## LiSbTe3O12 in P2
r²SCAN results
E$_{form}$: -1.19 eV atom⁻¹

## UNpFeIr in F-43m
r²SCAN results
colour parameter L*: 83
redness (a*): 1
b* value: 1
metric chroma C*$_{ab}$: 1

## Ba$_{2}$La$_{2}$Mg$_{2}$TiWO$_{12}$ in P$\bar{3}$m1, trigonal
r²SCAN results
atomic volume: 12.6 A^3/atom

## ScMgIrZn in F$\bar{4}$3m, cubic
r²SCAN results
unscreened free-carrier plasma energy ħω_p: 5.79 eV
lowest plasmon energy: 13.82 eV
−Re(ε)/Im(ε) at a wavelength of 633 nm: 0.35
absorptance averaged over the solar spectrum in the opaque limit: 40 %
daylight transmittance of a 10 nm film: 43 %
mean ε2 over 800–2500 nm (interband only, no Drude term): 26

## BaCoN$_{3}$ in C2/m, monoclinic
r²SCAN results
⟨q$_{Bader}$⟩(Ba): 1.51 e
⟨q$_{Bader}$⟩(Co): 0.72 e
⟨q$_{Bader}$⟩(N): -0.74 e

## RbZnUTe3 in P21/m
r²SCAN+rVV10 results
E$_{form}$: -0.97 eV atom⁻¹

## K$_{2}$YNb$_{5}$O$_{15}$ in Cmmm, orthorhombic
r²SCAN results
effective mass of electrons along the crystallographic c axis: 0.36 m₀
a-axis electron effective mass: 0.55 m₀
electron effective mass along [010]: 5.6 m₀

## GaPCl in R-3m
HSE results
theoretical minimum vertical gap between the valence and conduction bands: 1.72 eV
theoretical E$_{g}$ (with SOC): 1.69 eV